Calculated properties

the gas-phase abstraction Al(CH3)2Cl + F → Al(CH2)(CH3)Cl + HF | ωB97X-D3(BJ) | Hirshfeld charge on the Al in the first product: 0.55 e | F-H distance (new bond in the second product): 0.93 Å | F-H Mayer bond order (new bond in the second product): 0.97 | Hirshfeld charge on the F in the second product: -0.22 e